First-principles data

## Tl2TeBr6 (space group P4/mnc, tetragonal), p-type conduction
r2SCAN+SOC results
Seebeck coefficient at 600 K (doping 1e+18 per cm³): 768 μV/K
Seebeck coefficient at 600 K (doping 1e+19 per cm³): 570 μV/K
Seebeck coefficient at 600 K (doping 1e+20 per cm³): 371 μV/K
Seebeck coefficient at 600 K (doping 1e+21 per cm³): 166 μV/K

## MgSrF4 (space group Cmc2_1, orthorhombic)
r2SCAN results
remark: signs depend on the cell's orientation
ions' part of the Pockels coefficient (r42): 1.92 pm/V
ions' part of the Pockels coefficient (r13): -0.55 pm/V
ions' part of the Pockels coefficient (r33): -0.43 pm/V
ions' part of the Pockels coefficient (r51): 0.18 pm/V
ions' part of the Pockels coefficient (r23): 0.18 pm/V

## orthorhombic WP2
HSE06+SOC results
undoped carriers of each sign (300 K): 9.8e+20 per cm³
undoped carriers of each sign (600 K): 9.9e+20 per cm³
undoped carriers of each sign (900 K): 1e+21 per cm³

## Mn2SnS4 (space group Cmmm)
r2SCAN results
remark: without LO-TO splitting
top optical phonon: 307 cm-1

## MoO(P2O7) (space group C2/m), at 300 K
r2SCAN+rVV10 results
frequency below which heat is carried in 100 nm grains (50%): 91 cm-1
frequency below which heat is carried in 100 nm grains (90%): 414 cm-1

## BiGaNi2Zr2 (space group I-42d, tetragonal), CB electrons
r2SCAN+SOC results
remark: The undoped crystal's own electrons and holes change the coefficient by 10 μV/K or more up to 10¹⁸ per cm³ at 600 K and up to 10¹⁹ at 900 K, and the second set's often at heavier doping and lower temperature too. Those values hang on the gap, and on giving electrons and holes the same relaxation time. HSE06 gives these bands a gap of 0.60 eV
Seebeck coefficient at 600 K (doping 1e+18 per cm³): -486 μV/K
Seebeck coefficient at 600 K (doping 1e+19 per cm³): -456 μV/K
Seebeck coefficient at 600 K (doping 1e+20 per cm³): -265 μV/K
Seebeck coefficient at 600 K (doping 1e+21 per cm³): -99 μV/K

## FeTlF3 (space group Cmmm, orthorhombic)
r2SCAN+U and HSE06 results
highest polar longitudinal frequency: 471 cm-1

## ZrSr2GeO6 (space group Fm-3m, cubic)
r2SCAN results
remark: has imaginary modes; without LO-TO splitting
top optical phonon: 840 cm-1